With HSE06, we obtain for a missing O atom next to Na replacing Zn in wurtzite ZnO (total magnetic moment 0 μB for q = +1 and 1 μB for q = 0) (remark: one charge is never the lowest (negative U); such energies were too low in their lab check) a vertical excitation energy from the defect level to the CBM, initial charge state 0 of 1.43 eV and a vertical emission energy for radiative capture of a hole by the defect in charge state 0 of 1.12 eV.

Calculations on a Cu interstitial next to Sn replacing Hf in monoclinic HfO2 (q = 0, S = 1/2, approximately C1 symmetry) with PBEsol on HSE06 geometries (remark: this charge is never the stable one) yield a N↑ − N↓ summed over all Cu atoms of 0.10 electrons, a N↑ − N↓ summed over all Hf atoms of 0.08 electrons, a N↑ − N↓ summed over all O atoms of 0.52 electrons and a N↑ − N↓ summed over all Sn atoms of 0.30 electrons.

With harmonic transition-state theory on r2SCAN+rVV10//rev-vdW-DF2, we obtain for the reaction NiCp2* → Ni(cyclo[CCHCHCHCH])(Cp)* + H* on Ni/Si-terminated NiSi(010) (axes b < a < c) (remark: the same calculation in rev-vdW-DF2 missed its lab check on barriers) a log10(kf/s⁻¹) at 200 °C of 4.7, a log10(kf/s⁻¹) at 300 °C of 6.2, a log10(kf/s⁻¹) at 400 °C of 7.2 and a log10 of the reaction probability per incident gas molecule at 300 °C of 0.0.

With DD-PBE0 on HSE06 geometries, we obtain for Ga replacing Al next to Ga replacing Al in α-Al2O3 [R-3c] (charge -1, spin 1/2, about C1 symmetry, nucleus: O with 2 Al at 1.79 to 1.86 Å and 2 Ga at 1.99 to 2.00 Å, 2.0 Å from the atom with the most spin) (remark: this charge is never the stable one; the sign means little, as η is near 1) an electric quadrupole interaction constant eQV_zz/h of O-17 of -1.99 MHz.

Calculations on a surface Mo atom (bonded to 10 Mo, and to 2 Cl and W of the adsorbate; 0.2 Å above the adsorbate-free surface's top heavy atom) beside reacted WCl6 (split into Cl2W (on Mo) and 4 × Cl (on Mo)) on clean (110) surface of molybdenum (surface coverage 0.89 nm⁻²) with PBEsol ΔSCF on r2SCAN+rVV10 geometries (remark: its lab check passed, but had no case like this; other products may be lower) yield a binding energy of the Mo 3d5/2 photoemission line (zero at the Fermi level, calibrated using one measured line) of 227.87 eV and a ΔBE(Mo 3d5/2) vs. the substrate peak of -0.03 eV.

Calculations on an extra Mo atom in amorphous As2Se3 (charge 0, mean over cells' lowest sites) with r²SCAN (remark: not checked against measurements; a learned potential made the glass; the guest binds to a flaw of the glass in some cells; the glass settled further in some cells) yield an E_sol (ref. bulk Mo) of -0.20 eV and a solution energy relative to an isolated Mo atom of -5.81 eV.

Calculations on H* on Si-terminated NbSi2(10-12) with N(CH3)2* preadsorbed at a coverage of 3.9 nm⁻² (supercell area of 1.53 nm²) with RPBE//rev-vdW-DF2 (remark: the same calculation in rev-vdW-DF2 missed its lab check on clean surfaces) yield a formation energy w.r.t. H2 gas of -0.26 eV and a shift in adsorption energy vs. the clean surface (positive if weaker) of 0.06 eV.

With PBEsol at r2SCAN's lattice, we obtain for a missing Ga atom next to S replacing N in wurtzite GaN [P63mc] (charge state -2, Cs symmetry) an average distance between the defect S atom and 3 neighboring Ga atoms of 2.255 Å.

With r2SCAN+rVV10, we obtain for the band of the symmetric Rh-Al stretch of Al bonded to two C and three Rh (mixed with the motion of the slab's own bonds; one mode per cell) at the reacting site after the step AlMe3 → AlMe2* + Me* on clean (111) surface of rhodium (1.0 nm² surface cell) (remark: such values missed their lab check in r2SCAN+rVV10; the product may have lower forms) a harmonic normal-mode frequency of 312 1/cm and a harmonic vibrational frequency upon H-to-D isotopic substitution of 296 1/cm.

With rev-vdW-DF2, we obtain for Zr(CH3CH(CH2)CH3)Br3 adsorbed on Al-terminated D023-ZrAl3(110) a net charge of the adsorbed species by Bader analysis of -1.44 e, a work function shift on adsorption at 1 adsorbate per 1.47 nm² of -0.08 eV and an upper end of the adsorbate's harmonic vibrational spectrum of 2996 1/cm.

Calculations on a C atom (bonded to 3 H and O) of intact adsorbed Hf(MeCp)2Me(OMe) on hydroxylated m-ZrO2(-111) at a bridging OH coverage of 4.5 nm⁻² (surface coverage 0.75 nm⁻²) with PBEsol ΔSCF on r2SCAN+rVV10 geometries (remark: its lab check passed, but had no case like this) yield a binding energy Eb of the carbon 1s level with respect to the vacuum level of the surface without adsorbates (calibrated to one measured line) of 290.65 eV.

Calculations on Y+P co-substituted Hf0.5Zr0.5O2 with the tetragonal P42/nmc structure (cation-site fractions: 6.25% Y, 6.25% P) (zero pressure, one Hf14Zr14Y2P2O64 SQS) with r²SCAN (remark: the same calculation in r2SCAN+rVV10 missed its lab check; the tetragonal cell is distorted, and is tetragonal only on average; linear only in small fields) yield a mean static dielectric constant at fixed strain of 35.8, a lowest eigenvalue of the clamped static dielectric tensor of 23.4, an intermediate principal component of the static permittivity tensor (clamped) of 38.2 and a largest principal static εr at constant strain of 45.8.

With r²SCAN, we obtain for Ga on Si's site next to a vacancy of Si in 4H-SiC [P63mc] (on the hexagonal site of Si and the hexagonal site of Si, net spin 1 μB at charge 0 and 2 μB at charge -1, in a metastable form at charge -1) (remark: the same atoms are lower as another defect; may be a broken-symmetry spin state; the spin is unsure; the pair isn't bound at some charges; such energies were too low in their lab check) a vertical transition energy for radiative electron capture, initial charge state 0 of 1.93 eV, a vertical excitation energy from the defect level to the CBM, initial charge state -1 of 2.36 eV, a vertical emission energy for radiative capture of a hole by the defect in charge state -1 of 0.25 eV and a vertical optical transition energy for hole ionization at q = 0 of 0.68 eV.

Calculations on a freestanding (10-10)-oriented α-Ga2O3 (corundum structure, R-3c) film 6 cation layers thick (indexed with a = 5.0 Å, b = 5.0 Å, c = 13.4 Å, no adsorbates) with LDA on r2SCAN+rVV10 geometries (remark: not checked against measurements; it may have no barrier to the lower form; only metastable) yield a surface formation energy (mean of both faces) of 1.83 J m-2, a ΔE vs. bulk β (C2/m) of 633.1 meV per cation and an unsigned vacuum potential jump ΔV_vac between opposite faces of 0.00 eV.

With r2SCAN ΔSCF on r2SCAN+rVV10 geometries, we obtain for a surface Ti atom (bonded to 5 O and H; 0.8 Å below the adsorbate-free surface's top heavy atom) beside intact adsorbed SiH3(NiPr2) on bare anatase TiO2(101) (coverage 0.86 per nm²) (remark: its lab check passed, but had no case like this; less sure for a transition metal in a compound) an initial-state component of the Ti 2p3/2 binding energy shift with respect to the substrate line of -0.32 eV.

Calculations on adsorbed Ir(C2H4)2(acac) on iridium (211) carrying 7.7 CO/nm² (1.82 nm² cell, acac: acetylacetonate) with RPBE//rev-vdW-DF2 (remark: the same calculation in rev-vdW-DF2 missed its lab check on clean surfaces; it may split as it lands) yield a shift in adsorption energy vs. the clean surface (positive if weaker) of 3.41 eV.

With harmonic transition-state theory on rev-vdW-DF2, we obtain for the reaction Ru(C2H5)Cp(CO)2* → Ru(cyclo[CCHCHCHCH])(C2H5)(CO)2* + H* on Ru(0001) precovered with 7.5 NH per nm² (supercell area of 1.59 nm²) (remark: this method missed its lab check on clean surfaces' barriers; the layer has a lower arrangement that the search missed; may be too fast, as any rise to the separated fragments isn't counted) a log10(kf/s⁻¹) at 200 °C of 8.2, a log10(kf/s⁻¹) at 300 °C of 8.9, a log10(kf/s⁻¹) at 400 °C of 9.4 and a log10 of the reactive uptake coefficient at 300 °C, excluding site blocking by the layer of 0.0.

Calculations on an O atom (bonded to 1 Si at 1.63 Å and 1 Hf at 1.96 Å with an angle of 128°; 4.2 Å from the defect's centre; 2.0 Å into the amorphous SiO2 from the SiO2/HfO2 interface nearest the channel's upper face) at a Si dangling bond (backed by two Si and one Ge) with added Cl (charge 0; 0.5 Å into the amorphous SiO2 from the Si0.75Ge0.25/SiO2 interface at the channel's upper face) in a stack of HfO2/SiO2 dielectric stack on the (001) surface of Si0.75Ge0.25 constrained in plane to the Si lattice constant with HSE06 ΔSCF (remark: atoms' shifts narrowly missed their lab check; one small model of the interface; the alloy is an ordered stand-in) yield an O 1s chemical shift relative to the same atom in the absence of the defect of -0.11 eV.

Calculations on interstitial B in InAl3P4 [P-43m] (an ordered alloy, with the pure elements as reservoirs) with rev-vdW-DF2 with HSE06 band edges (remark: a lower state may be missing; not checked against measurements) yield a defect formation energy with EF halfway between the VBM and CBM of 3.39 eV and a favored charge state for the Fermi level at the gap center of 1 e.

With r²SCAN, we obtain for Ta diffusing interstitially in trigonal Nb2N [P-31m] (remark: not checked against measurements; a lower, disordered structure isn't counted; a lower path may be missing) an activation energy for migration within the (001) plane of 0.73 eV, a formation energy of the highest transition state for Ta migration, referenced to bulk Ta of 8.58 eV and an Em for the direct interstitial mechanism, solute never residing on a host site of 0.40 eV.

With r2SCAN with semicore states, we obtain for an O atom (bonded to 1 In, 1 Ga and 2 Zn at 1.86 to 2.27 Å) in amorphous InGaZnO_x (In/Ga/Zn molar ratio 1/3/2) (no defects, quench #8) (remark: such values missed their lab check; a learned potential made the glass) a ¹⁷O quadrupole coupling constant (C_Q) of 2.39 MHz.

Calculations on an In atom (bonded to 5 O and 1 H; to 6 O without the defect; 1.88 Å from the defect) at an O vacancy holding two H (charge 0; as two H on metals; the missing O was bonded to 2 In and 2 Zn; nearest metals Zn at 2.1 Å, In at 2.3 Å, In at 2.5 Å, In at 3.0 Å and Zn at 3.3 Å) in non-crystalline In-Zn oxide of metal composition In:Zn = 2:1 with r²SCAN (remark: not checked against measurements; a learned potential made the glass; includes a lasting rearrangement of the glass; with the core hole its sign may differ) yield an In 1s binding energy shift in the initial-state approximation, relative to the In mean in the pristine film of 0.06 eV and an initial-state ΔBE(In 1s) vs. the same atom without the defect of -0.05 eV.

Calculations on hydrogen interstitial in low-density a-InGaZnO4 with a density of 5.53 g cm⁻³ (sample #4, 168 atoms) with HISS (remark: a learned potential made the glass; the activation energy is too high, to judge by measurements; corrected for the glass's own relaxation) yield an effective long-range hopping barrier with the deepest site as energy zero, charge +1 of 1.65 eV.

With GGA-PBEsol, we obtain for K-doped perovskite CaTiO3 with 1 V_O (2 K_Ca per 8 f.u.) (cell relaxed to zero stress, most favorable configuration found, in space group Pm) (remark: not checked against measurements) a minimum Γ-point optical phonon wavenumber (39-atom cell, without LO/TO splitting) of 44 1/cm and a highest zone-centre optical phonon frequency in the 39-atom cell without LO-TO splitting of 856 1/cm.